Relaxed structures from a DFT study of these cases:
- an O vacancy with added N near the interface of monoclinic HfO2(001) on amorphous SiO2
- an O vacancy near the interface of monoclinic HfO2(001) on amorphous SiO2

They can include metastable forms and reference structures, such as a clean host or a free molecule. Learned potentials proposed many of the starting structures, and made any amorphous part.

A periodic cell (Hf50NO177Si39, charge +2, net moment 1 μB), relaxed in r2SCAN:
267
Lattice="11.4649 0 0 0.1224 11.5557 0 0 0 26.6217" pbc="T T T"
O 0.522 4.067 0.023
O 10.472 1.829 0.069
O 2.881 8.629 0.065
O 7.936 8.857 0.112
O 3.429 11.303 0.074
O 1.176 6.72 0.198
O 6.097 4.147 0.265
O 2.762 2.276 0.488
O 0.586 9.297 0.479
O 7.437 0.256 0.596
O 9.657 5.275 0.555
Hf 5.665 11.398 0.642
O 5.48 7.002 0.717
Hf 3.569 6.776 0.898
Hf 9.994 9.013 0.946
Hf 0.763 2.227 1.179
Hf 7.718 4.502 1.179
Hf 4.687 3.181 1.343
Hf 9.109 0.789 1.36
Hf 2.392 10.085 1.515
Hf 0.132 5.575 1.556
O 3.591 4.906 1.741
Hf 6.824 7.994 1.653
O 1.172 0.302 1.755
O 8.279 2.698 1.773
O 5.838 9.727 1.875
O 10.637 7.357 1.996
O 5.458 1.453 2.349
O 7.743 6.162 2.436
O 10.115 10.695 2.382
O 0.907 3.763 2.518
O 3.277 8.348 2.55
O 10.801 1.749 2.714
O 8.61 8.668 2.714
O 6.276 4.034 2.785
O 1.649 6.264 2.84
O 3.834 10.96 2.766
O 3.518 2.845 3.203
O 10.333 5.118 3.234
O 8.123 0.56 3.258
O 1.227 9.725 3.25
O 5.87 7.572 3.471
Hf 7.122 2.297 3.628
Hf 0.324 11.55 3.611
Hf 2.616 4.615 3.665
Hf 9.497 6.965 3.677
Hf 4.823 9.344 3.714
Hf 3.959 1.05 3.989
Hf 10.861 3.351 4.108
Hf 6.312 5.686 4.128
Hf 1.765 7.932 4.099
Hf 8.656 10.309 4.059
O 1.92 0.783 4.395
O 6.648 10.019 4.446
O 8.852 3.027 4.477
O 4.312 5.381 4.478
O 11.221 7.555 4.568
O 5.85 1.308 5.014
O 10.537 10.54 5.033
O 1.297 3.638 5.088
O 8.211 5.922 5.09
O 3.638 8.241 5.15
O 11.134 1.464 5.321
O 6.588 3.772 5.346
O 4.363 10.722 5.336
O 2.055 6.077 5.433
O 8.941 8.385 5.368
O 3.571 2.062 5.875
O 10.496 4.387 5.946
O 1.357 8.991 5.905
O 8.273 11.31 5.912
O 5.956 6.6 6.03
Hf 1.577 1.738 6.244
Hf 8.488 4.034 6.276
Hf 10.847 8.654 6.298
Hf 6.276 10.957 6.264
Hf 3.931 6.356 6.353
Hf 9.898 0.423 6.675
Hf 5.307 2.723 6.656
Hf 0.765 5.066 6.75
Hf 7.702 7.341 6.74
Hf 3.103 9.665 6.708
O 2.129 11.458 7.032
O 8.98 2.237 7.139
O 6.728 9.126 7.104
O 4.399 4.54 7.159
O 11.325 6.881 7.238
O 6.195 1.037 7.646
O 10.871 10.293 7.641
O 1.631 3.379 7.708
O 8.558 5.63 7.739
O 3.999 7.966 7.763
O 0.087 1.311 7.947
O 6.981 3.549 7.919
O 4.777 10.513 7.927
O 9.346 8.199 8.049
O 2.453 5.915 8.059
O 8.815 0.079 8.52
O 4.252 2.418 8.509
O 2.003 9.319 8.497
O 11.094 4.726 8.645
O 6.616 7.004 8.636
Hf 7.896 1.85 8.886
Hf 3.287 4.17 8.931
Hf 5.683 8.809 8.913
Hf 1.079 11.137 8.855
Hf 10.295 6.575 9.011
Hf 6.983 5.125 9.207
Hf 4.689 0.592 9.261
Hf 9.383 9.856 9.344
Hf 0.125 2.896 9.363
Hf 2.517 7.598 9.393
O 2.692 0.263 9.661
O 7.408 9.497 9.746
O 9.6 2.471 9.896
O 5.071 4.902 9.898
O 0.574 7.135 9.875
O 11.268 10.126 10.206
O 6.571 0.821 10.25
O 1.975 3.177 10.303
O 8.718 5.433 10.423
O 4.465 7.67 10.411
O 0.432 1.001 10.548
O 7.311 3.294 10.525
O 5.128 10.201 10.508
O 2.79 5.564 10.67
O 9.79 7.841 10.806
O 4.303 1.636 11.053
O 2.153 8.827 11.101
O 8.96 10.954 11.139
N 7.652 5.995 11.167
O 11.194 3.89 11.276
Hf 2.302 1.202 11.519
Hf 4.485 5.892 11.6
Hf 7.046 10.461 11.595
Hf 9.196 3.527 11.683
Hf 0.201 8.262 11.696
Hf 6.106 2.193 11.782
Hf 10.75 11.507 11.839
Hf 3.88 9.469 11.934
Hf 1.488 4.542 12.077
O 3.009 11.128 12.33
O 7.464 8.749 12.408
O 5.005 3.898 12.48
O 1.455 6.815 12.545
Hf 8.674 7.245 12.675
O 10.945 9.785 12.694
O 9.617 1.688 12.8
O 2.543 2.878 12.843
O 7.208 0.676 12.867
O 9.412 5.048 13.029
O 3.968 7.661 13.003
O 0.68 0.629 13.146
O 7.599 3.085 13.077
O 5.449 10.53 13.084
O 3.238 5.359 13.289
O 10.617 7.134 13.424
O 4.799 1.625 13.587
Si 3.997 3.124 13.555
Si 2.668 6.858 13.623
Si 8.22 1.698 13.681
O 0.476 4.724 13.734
Si 10.615 5.563 14.044
Si 5.029 0.074 14.248
O 1.559 9.796 14.264
O 8.122 6.933 14.532
Si 0.813 11.277 14.484
O 10.751 11.026 15.021
O 3.887 11.091 15.043
O 3.878 3.52 15.067
O 2.231 7.384 15.079
O 8.195 1.668 15.292
O 6.133 0.251 15.392
O 10.342 5.299 15.612
Si 1.586 8.802 15.57
O 1.488 0.386 15.741
O 8.949 9.143 15.653
Si 8.274 7.679 15.949
O 11.52 8.702 16.052
Si 10.343 9.838 16.068
Si 6.875 1.387 16.266
Si 2.905 11.133 16.319
O 5.988 2.744 16.422
Si 4.596 3.592 16.511
O 6.804 7.798 16.554
O 2.494 9.589 16.665
O 4.782 5.168 16.78
O 9.152 6.941 17.106
Si 10.315 5.819 17.157
O 3.526 2.973 17.536
O 0.283 6.469 17.525
O 10.252 10.486 17.52
O 3.436 0.335 17.565
O 7.193 0.795 17.725
O 4.584 7.715 17.726
Si 6.083 8.339 17.88
O 6.326 9.926 17.864
Si 4.267 6.137 17.983
O 2.703 5.941 18.231
O 10.052 4.704 18.33
Si 3.088 1.69 18.405
O 1.514 1.678 18.735
Si 7.033 11.09 18.743
Si 1.269 6.37 18.804
Si 10.073 10.646 19.111
O 5.119 5.642 19.259
O 6.666 7.776 19.293
O 8.472 10.704 19.393
O 10.73 0.424 19.556
O 1.371 7.782 19.558
O 3.999 1.725 19.718
Si 10.765 4.419 19.798
O 0.685 5.257 19.814
Si 0.417 1.489 19.923
O 10.773 9.405 19.884
O 5.942 11.361 19.893
O 11.1 2.878 20.076
Si 6.211 6.461 20.118
O 7.479 5.524 20.397
Si 0.756 8.95 20.466
O 1.836 10.17 20.458
Si 4.839 0.78 20.718
O 9.858 4.879 21.056
O 1.226 1.029 21.27
O 5.882 1.701 21.522
O 5.484 6.821 21.528
Si 8.376 5.021 21.643
Si 2.223 11.248 21.623
O 3.829 11.55 21.603
O 5.246 4.182 21.967
O 0.57 8.478 22.012
O 7.774 3.59 22.181
Si 6.272 2.996 22.378
Si 5.034 5.672 22.573
O 8.314 6.155 22.823
O 1.729 10.588 23.045
O 3.528 5.793 23.076
Si 0.754 9.305 23.388
O 6.052 2.482 23.91
O 5.968 5.773 23.897
O 10.781 9.774 23.946
Si 7.35 6.552 24.076
O 10.115 0.671 24.295
O 1.655 4.721 24.331
O 7.076 8.118 24.305
O 11.233 2.96 24.379
Si 3.183 5.155 24.528
O 8.273 10.373 24.473
O 3.517 1.391 24.56
O 1.331 8.354 24.566
O 10.634 5.457 24.751
Si 9.802 10.736 24.772
Si 4.781 2.41 24.876
O 4.069 3.85 24.925
Si 0.295 4.343 25.033
Si 11.075 1.588 25.167
Si 7.262 9.398 25.286
O 8.074 5.984 25.434
O 1.106 1.048 25.656
O 3.447 6.202 25.679
O 5.929 10.189 25.7
Si 9.653 6.182 25.799
Si 2.741 1.068 25.947
O 10.112 7.693 26.005
Si 1.381 8.195 26.163
O 5.187 1.806 26.352
O 9.963 10.756 26.399

A periodic cell (Hf50NO177Si39, charge +3), relaxed in r2SCAN:
267
Lattice="11.4649 0 0 0.1224 11.5557 0 0 0 26.6217" pbc="T T T"
O 0.527 4.071 0.023
O 10.484 1.823 0.066
O 2.882 8.633 0.068
O 7.94 8.85 0.111
O 3.445 11.308 0.072
O 1.177 6.729 0.188
O 6.107 4.137 0.256
O 2.774 2.276 0.494
O 0.585 9.303 0.466
O 7.439 0.262 0.597
O 9.662 5.271 0.555
O 5.456 6.983 0.742
Hf 5.659 11.392 0.655
Hf 3.539 6.779 0.945
Hf 9.995 9.008 0.948
Hf 0.772 2.228 1.175
Hf 7.73 4.499 1.178
Hf 9.127 0.785 1.359
Hf 4.689 3.175 1.354
Hf 2.397 10.09 1.514
Hf 0.134 5.571 1.555
Hf 6.826 7.981 1.649
O 3.6 4.895 1.745
O 1.179 0.302 1.752
O 8.281 2.69 1.762
O 5.849 9.717 1.874
O 10.648 7.356 1.996
O 5.467 1.446 2.352
O 7.751 6.156 2.435
O 10.123 10.691 2.382
O 0.915 3.764 2.518
O 3.287 8.351 2.55
O 10.805 1.747 2.709
O 8.611 8.663 2.71
O 6.284 4.03 2.781
O 1.68 6.27 2.815
O 3.849 10.959 2.757
O 3.529 2.841 3.209
O 10.344 5.117 3.23
O 1.234 9.724 3.245
O 8.133 0.56 3.257
O 5.882 7.569 3.474
Hf 7.127 2.292 3.632
Hf 0.331 11.549 3.611
Hf 2.625 4.612 3.668
Hf 9.504 6.965 3.677
Hf 4.835 9.342 3.717
Hf 3.967 1.043 3.994
Hf 10.87 3.348 4.107
Hf 6.321 5.679 4.132
Hf 1.773 7.932 4.1
Hf 8.661 10.307 4.059
O 1.928 0.778 4.394
O 6.655 10.021 4.446
O 8.86 3.03 4.472
O 4.322 5.376 4.48
O 11.231 7.552 4.564
O 5.858 1.306 5.016
O 10.545 10.538 5.032
O 1.305 3.635 5.088
O 8.221 5.921 5.093
O 3.647 8.239 5.149
O 11.141 1.463 5.318
O 6.597 3.77 5.346
O 4.371 10.721 5.334
O 2.063 6.073 5.423
O 8.948 8.384 5.362
O 3.577 2.061 5.876
O 10.504 4.388 5.943
O 1.365 8.994 5.9
O 8.282 11.306 5.913
O 5.967 6.597 6.036
Hf 1.584 1.734 6.246
Hf 8.498 4.034 6.275
Hf 10.854 8.665 6.289
Hf 6.284 10.956 6.268
Hf 3.939 6.356 6.354
Hf 9.905 0.423 6.676
Hf 5.311 2.721 6.657
Hf 0.779 5.059 6.743
Hf 7.713 7.344 6.741
Hf 3.111 9.665 6.71
O 2.136 11.457 7.033
O 8.989 2.239 7.14
O 6.731 9.121 7.104
O 4.419 4.546 7.17
O 11.346 6.886 7.226
O 6.202 1.036 7.648
O 10.879 10.294 7.642
O 1.64 3.377 7.707
O 8.561 5.629 7.748
O 4.009 7.965 7.764
O 0.094 1.311 7.946
O 6.984 3.542 7.918
O 4.784 10.514 7.928
O 9.357 8.202 8.037
O 2.461 5.913 8.054
O 8.825 0.081 8.522
O 4.259 2.422 8.51
O 2.014 9.32 8.499
O 11.101 4.725 8.639
O 6.62 7.003 8.648
Hf 7.904 1.846 8.887
Hf 3.287 4.17 8.935
Hf 5.685 8.816 8.918
Hf 1.088 11.137 8.858
Hf 10.331 6.585 8.983
Hf 6.95 5.108 9.194
Hf 4.693 0.597 9.265
Hf 9.392 9.854 9.345
Hf 0.132 2.893 9.363
Hf 2.531 7.6 9.395
O 2.698 0.271 9.66
O 7.412 9.513 9.734
O 9.604 2.466 9.902
O 5.065 4.899 9.915
O 0.59 7.135 9.87
O 11.278 10.125 10.21
O 6.58 0.835 10.256
O 1.977 3.18 10.305
O 8.681 5.483 10.408
O 4.472 7.672 10.418
O 0.436 1 10.55
O 7.335 3.318 10.54
O 5.133 10.208 10.509
O 2.786 5.568 10.676
O 9.803 7.835 10.794
O 4.311 1.641 11.056
N 7.692 6.034 11.125
O 2.161 8.821 11.105
O 8.965 10.948 11.144
O 11.195 3.883 11.273
Hf 2.306 1.202 11.525
Hf 4.47 5.896 11.621
Hf 7.043 10.472 11.589
Hf 9.221 3.472 11.711
Hf 0.21 8.258 11.694
Hf 6.109 2.204 11.793
Hf 10.76 11.491 11.844
Hf 3.889 9.466 11.942
Hf 1.488 4.539 12.085
O 3.014 11.124 12.324
O 7.426 8.724 12.362
O 5.006 3.907 12.49
O 1.445 6.809 12.557
Hf 8.68 7.26 12.688
O 10.937 9.767 12.695
O 9.62 1.681 12.815
O 2.547 2.878 12.847
O 7.212 0.675 12.868
O 9.401 5.074 12.981
O 3.961 7.652 13.006
O 0.683 0.621 13.146
O 7.608 3.078 13.096
O 5.455 10.532 13.088
O 3.224 5.356 13.3
O 10.61 7.14 13.446
O 4.809 1.63 13.586
Si 4 3.125 13.567
Si 2.658 6.858 13.638
Si 8.216 1.687 13.703
O 0.444 4.71 13.724
Si 10.595 5.563 14.04
Si 5.032 0.077 14.255
O 1.558 9.798 14.268
O 8.081 6.92 14.519
Si 0.815 11.279 14.494
O 10.748 11.027 15.015
O 3.881 11.108 15.041
O 3.878 3.522 15.077
O 2.227 7.389 15.09
O 8.2 1.657 15.309
O 6.137 0.252 15.398
O 10.301 5.28 15.597
Si 1.589 8.811 15.582
O 8.96 9.117 15.588
O 1.484 0.391 15.749
Si 8.257 7.677 15.936
O 11.525 8.714 16.068
Si 10.331 9.831 16.055
Si 6.872 1.387 16.282
Si 2.908 11.145 16.326
O 5.99 2.748 16.422
Si 4.601 3.599 16.521
O 6.794 7.832 16.541
O 2.503 9.599 16.668
O 4.792 5.176 16.785
Si 10.289 5.806 17.146
O 9.131 6.936 17.088
O 3.532 2.986 17.547
O 0.261 6.451 17.5
O 10.177 10.465 17.504
O 3.44 0.351 17.567
O 7.181 0.801 17.742
O 4.576 7.722 17.718
Si 6.071 8.351 17.878
O 6.309 9.938 17.875
Si 4.255 6.145 17.98
O 2.687 5.948 18.2
O 10.024 4.695 18.319
Si 3.083 1.704 18.411
O 1.507 1.691 18.725
Si 1.25 6.358 18.78
Si 7.018 11.096 18.761
Si 10.048 10.639 19.101
O 5.088 5.658 19.273
O 6.658 7.776 19.284
O 8.453 10.709 19.415
O 10.727 0.413 19.512
O 1.341 7.766 19.545
O 3.983 1.734 19.731
Si 10.748 4.408 19.782
O 0.676 5.233 19.784
Si 0.4 1.485 19.902
O 10.755 9.399 19.869
O 5.925 11.368 19.908
O 11.069 2.865 20.063
Si 6.198 6.469 20.116
O 7.464 5.527 20.392
O 1.82 10.155 20.448
Si 0.735 8.939 20.451
Si 4.816 0.783 20.729
O 9.851 4.884 21.042
O 1.201 1.018 21.251
O 5.851 1.7 21.55
O 5.487 6.832 21.537
Si 8.369 5.02 21.628
Si 2.2 11.24 21.607
O 3.804 11.546 21.603
O 5.238 4.191 21.98
O 0.547 8.471 22.001
O 7.769 3.588 22.164
Si 6.267 3.002 22.377
Si 5.034 5.684 22.578
O 8.31 6.146 22.82
O 1.705 10.587 23.034
O 3.532 5.812 23.095
Si 0.743 9.298 23.373
O 6.071 2.51 23.924
O 5.963 5.781 23.909
O 10.774 9.753 23.958
Si 7.352 6.548 24.071
O 10.131 0.662 24.293
O 1.659 4.719 24.333
O 7.083 8.118 24.305
O 11.237 2.959 24.378
Si 3.182 5.159 24.534
O 8.271 10.38 24.475
O 3.541 1.405 24.568
O 1.338 8.353 24.553
O 10.638 5.457 24.749
Si 9.803 10.732 24.767
Si 4.801 2.428 24.883
O 4.074 3.863 24.948
Si 0.295 4.341 25.03
Si 11.086 1.585 25.161
Si 7.268 9.395 25.283
O 8.074 5.984 25.437
O 1.12 1.054 25.655
O 3.419 6.199 25.708
O 5.939 10.19 25.711
Si 9.653 6.177 25.796
Si 2.753 1.074 25.945
O 10.114 7.688 26.008
Si 1.387 8.206 26.147
O 5.206 1.815 26.361
O 9.951 10.757 26.401

A periodic cell (Hf50NO177Si39, charge +1), relaxed in r2SCAN:
267
Lattice="11.4649 0 0 0.1224 11.5557 0 0 0 26.6217" pbc="T T T"
O 0.525 4.08 0.029
O 10.473 1.844 0.082
O 2.877 8.639 0.076
O 7.933 8.861 0.113
O 3.428 11.313 0.075
O 1.168 6.731 0.194
O 6.11 4.155 0.269
O 2.76 2.288 0.491
O 9.653 5.286 0.545
O 0.581 9.31 0.49
O 7.435 0.263 0.604
O 5.465 7.013 0.725
Hf 5.662 11.408 0.663
Hf 3.555 6.782 0.918
Hf 9.989 9.021 0.959
Hf 0.764 2.234 1.193
Hf 7.727 4.502 1.192
Hf 9.108 0.794 1.375
Hf 4.697 3.19 1.355
Hf 2.394 10.096 1.528
Hf 0.13 5.582 1.564
O 3.595 4.906 1.74
Hf 6.819 7.995 1.659
O 1.175 0.312 1.76
O 8.285 2.7 1.78
O 5.841 9.732 1.877
O 10.63 7.36 1.99
O 5.459 1.455 2.348
O 7.74 6.167 2.432
O 10.116 10.697 2.387
O 0.906 3.77 2.523
O 3.28 8.355 2.554
O 10.801 1.751 2.722
O 8.607 8.673 2.714
O 6.278 4.034 2.788
O 1.66 6.272 2.826
O 3.842 10.969 2.765
O 3.525 2.852 3.21
O 10.331 5.122 3.23
O 8.124 0.563 3.266
O 1.233 9.735 3.255
O 5.873 7.578 3.475
Hf 0.204 0.003 3.629
Hf 7.124 2.302 3.646
Hf 2.614 4.62 3.677
Hf 9.493 6.971 3.686
Hf 4.825 9.351 3.725
Hf 3.96 1.056 4.005
Hf 10.858 3.356 4.123
Hf 6.309 5.688 4.137
Hf 1.768 7.936 4.108
Hf 8.657 10.311 4.072
O 1.924 0.789 4.398
O 6.648 10.025 4.447
O 8.851 3.03 4.48
O 4.311 5.386 4.473
O 11.222 7.563 4.555
O 5.854 1.312 5.017
O 10.538 10.548 5.032
O 1.3 3.64 5.087
O 8.208 5.926 5.079
O 3.641 8.247 5.151
O 11.14 1.469 5.327
O 6.587 3.775 5.347
O 4.364 10.727 5.337
O 2.057 6.08 5.424
O 8.943 8.387 5.364
O 3.578 2.055 5.886
O 10.495 4.384 5.945
O 1.357 8.991 5.902
O 8.274 11.304 5.92
O 5.952 6.594 6.032
Hf 1.579 1.743 6.267
Hf 8.48 4.036 6.298
Hf 10.847 8.647 6.307
Hf 6.275 10.954 6.277
Hf 3.927 6.351 6.363
Hf 9.9 0.425 6.689
Hf 5.314 2.73 6.677
Hf 7.698 7.338 6.746
Hf 3.101 9.666 6.718
Hf 0.767 5.062 6.761
O 2.128 11.459 7.035
O 8.979 2.235 7.139
O 6.718 9.121 7.098
O 4.381 4.531 7.15
O 11.33 6.878 7.22
O 6.192 1.033 7.646
O 10.877 10.288 7.631
O 1.645 3.374 7.704
O 8.563 5.644 7.709
O 3.993 7.961 7.76
O 6.996 3.568 7.922
O 4.773 10.505 7.926
O 0.084 1.314 7.955
O 9.351 8.199 8.037
O 2.451 5.913 8.057
O 8.829 0.071 8.528
O 4.261 2.416 8.521
O 1.997 9.314 8.491
O 11.114 4.727 8.62
O 6.632 7.005 8.648
Hf 7.894 1.845 8.9
Hf 3.283 4.163 8.94
Hf 5.676 8.793 8.92
Hf 1.065 11.134 8.864
Hf 10.285 6.571 9.016
Hf 4.683 0.576 9.267
Hf 7.035 5.143 9.27
Hf 9.378 9.844 9.349
Hf 0.082 2.908 9.4
Hf 2.503 7.596 9.401
O 2.684 0.24 9.668
O 7.398 9.495 9.728
O 9.584 2.471 9.916
O 5.087 4.918 9.892
O 0.563 7.136 9.877
O 6.558 0.756 10.247
O 11.257 10.124 10.198
O 1.964 3.164 10.302
O 8.9 5.35 10.29
O 4.447 7.66 10.406
O 0.424 0.996 10.55
O 7.254 3.197 10.459
O 5.116 10.178 10.508
O 2.793 5.547 10.663
O 9.765 7.846 10.79
O 4.288 1.615 11.05
O 2.139 8.838 11.094
O 8.951 10.907 11.153
O 11.178 3.939 11.283
N 7.741 5.64 11.281
Hf 2.29 1.193 11.523
Hf 4.494 5.878 11.593
Hf 7.044 10.41 11.603
Hf 9.062 3.709 11.656
Hf 0.172 8.274 11.701
Hf 6.101 2.148 11.767
Hf 10.721 11.552 11.842
Hf 3.864 9.461 11.932
Hf 1.471 4.542 12.065
O 7.425 8.654 12.351
O 3.019 11.131 12.352
O 4.991 3.865 12.457
O 1.464 6.834 12.525
Hf 8.628 7.121 12.581
O 10.973 9.825 12.692
O 9.604 1.674 12.792
O 2.53 2.868 12.84
O 7.197 0.648 12.868
O 3.97 7.668 13.007
O 0.686 0.639 13.138
O 7.551 3.066 13.057
O 5.453 10.496 13.09
O 9.474 4.95 13.184
O 3.254 5.363 13.273
O 10.601 7.106 13.343
Si 3.991 3.099 13.535
O 4.772 1.591 13.59
Si 8.219 1.695 13.649
Si 2.67 6.854 13.607
O 0.569 4.767 13.781
Si 10.683 5.574 14.07
Si 5.024 0.045 14.245
O 1.567 9.79 14.255
O 8.126 6.932 14.492
Si 0.818 11.271 14.462
O 3.893 3.521 15.045
O 10.761 11.03 15.022
O 2.225 7.371 15.07
O 3.905 11.028 15.062
O 8.182 1.671 15.269
O 6.124 0.238 15.395
Si 1.571 8.785 15.55
O 8.928 9.161 15.641
O 1.504 0.381 15.716
O 10.456 5.387 15.656
Si 8.259 7.685 15.899
O 11.493 8.673 15.994
Si 10.337 9.829 16.041
Si 6.878 1.378 16.247
Si 2.897 11.104 16.309
O 5.983 2.729 16.433
Si 4.591 3.576 16.492
O 6.784 7.808 16.506
O 2.449 9.572 16.672
O 4.772 5.151 16.784
O 9.113 6.96 17.092
Si 10.321 5.892 17.187
O 3.509 2.951 17.504
O 10.279 10.459 17.508
O 3.418 0.305 17.566
O 0.242 6.592 17.636
O 7.209 0.779 17.707
O 4.579 7.703 17.715
Si 6.082 8.325 17.85
O 6.321 9.913 17.869
Si 4.251 6.127 17.974
O 2.683 5.942 18.217
O 10.062 4.745 18.336
Si 3.082 1.673 18.383
O 1.512 1.674 18.73
Si 7.046 11.081 18.728
Si 1.28 6.39 18.854
Si 10.091 10.624 19.094
O 5.091 5.635 19.262
O 6.671 7.746 19.257
O 8.486 10.681 19.374
O 10.737 0.407 19.555
O 4.007 1.722 19.689
O 1.448 7.77 19.654
Si 10.768 4.427 19.796
O 0.7 5.246 19.836
Si 0.412 1.489 19.913
O 10.803 9.386 19.866
O 5.966 11.37 19.89
O 11.082 2.875 20.049
Si 6.202 6.449 20.1
O 7.467 5.506 20.384
Si 0.778 8.961 20.489
O 1.843 10.193 20.471
Si 4.85 0.791 20.699
O 9.856 4.879 21.055
O 1.224 1.051 21.267
O 5.884 1.724 21.502
O 5.486 6.826 21.514
O 3.714 0.019 21.596
Si 8.371 5.028 21.635
Si 2.23 11.276 21.628
O 5.24 4.195 21.974
O 0.564 8.515 22.036
O 7.771 3.603 22.19
Si 6.267 3.007 22.378
Si 5.035 5.689 22.572
O 8.309 6.181 22.796
O 3.532 5.816 23.082
O 1.738 10.622 23.054
Si 0.759 9.343 23.408
O 6.046 2.478 23.904
O 5.975 5.796 23.888
O 10.786 9.812 23.96
Si 7.357 6.578 24.06
O 10.1 0.698 24.311
O 1.666 4.718 24.333
O 7.077 8.143 24.295
O 11.23 2.977 24.389
Si 3.188 5.17 24.535
O 8.271 10.39 24.481
O 3.511 1.409 24.565
O 1.336 8.386 24.578
O 10.651 5.479 24.75
Si 9.796 10.76 24.788
Si 4.78 2.42 24.881
O 4.086 3.868 24.917
Si 0.302 4.357 25.041
Si 11.071 1.607 25.181
Si 7.258 9.413 25.294
O 8.088 6.006 25.407
O 1.103 1.058 25.656
O 3.442 6.214 25.688
O 5.926 10.203 25.707
Si 9.66 6.201 25.794
Si 2.738 1.08 25.954
O 10.114 7.713 26
Si 1.377 8.211 26.175
O 5.188 1.818 26.355
O 9.959 10.772 26.411
